At the MS0 level, Ga substituting for In in CaInB2O6 (R-3) (1 in 4) shows an electronic DOS in a window of about ±0.4 eV centered on the Fermi energy of 0.438 states/eV per atom.

At the HSE06 hybrid DFT level, the (11-20) surface of Hf2N2Se (P63/mmc) (3.6 Å film) shows a calculated electronic band gap of 2.18 eV.

According to WC, CdZn4S2Te3 (#8) (remark: doubtful: it includes the strain energy of another functional's geometry) has a heat of formation of -0.42 eV per atom.

At the PET-MAD-S 1.6+D3(BJ) (machine-learned potential) level, In substituting for Hg in HgAt2 (P42/nmc) (1 in 8) shows an energy of substitution of -0.35 eV.

According to MACE-MPA-0 (machine-learned potential), a neutral Pt-on-Y antisite in Mg3Y3PtPd2 (P31m) (54-atom cell, from the pure elements) has an energy of formation of 0.86 eV.

At the HSEsol level, the (010) surface of LiMgInO3 (Imm2) (10.7 Å film) shows an electron affinity of 2.60 eV.

According to r²SCAN+D3(BJ)-ATM, the (100) facet of Ga3NPSb (#44) (7.3 Å film) has a work function Φ of 4.46 eV.

At the r²SCAN+SOC level, the (110) surface of LaYInGa (P4mm) (10.4 Å film) shows a calculated electronic band gap of 0.00 eV.

According to HSE06 hybrid DFT, CoPt3Ni4 (Cm) has an electronic DOS in a window of about ±0.4 eV centered on the Fermi energy of 0.306 states/eV per atom, a spin polarization P close to the Fermi level of -37.86 % and a maximum atom-resolved spin moment of 2.256 μB.

At the HSE06 hybrid DFT level, a neutral vacancy on the Pt sublattice (site 1 of 3) in Pt5Sn (#65) (36-atom cell) shows an electronic DOS in a window of about ±0.4 eV centered on the Fermi energy of 0.560 states/eV per atom.

At the HSE06+D3(BJ) level, a 2D slab of HfVSe4 (#11) (1 layer) (remark: doubtful: it includes the strain energy of another functional's geometry) shows a heat of formation of -0.99 eV per atom.

At the r²SCAN+D3(BJ) level, KOsOCl4 (C2/m) (remark: doubtful) shows a maximum atom-resolved spin moment of 0.445 μB.

At the MACE-MPA-0 (machine-learned potential) level, Bi2Sb6Te9S3 (#6) shows a volume per atom of 35.9 Å³/atom.

According to GGA-PBEsol, Au substituting for Mg in MgTi4InC2 (P-6m2) (1 in 4) has an energy of substitution of -1.04 eV.

According to HSE06 hybrid DFT, MgIrNiGa (#216) has an electronic DOS in a window of about ±0.4 eV centered on the Fermi energy of 0.316 states/eV per atom.

According to r2SCAN meta-GGA, neutral antisite Ni on the Al sublattice in Ni4Cu3Al (#25) (32-atom cell, from the pure elements) has an energy of formation of 0.88 eV.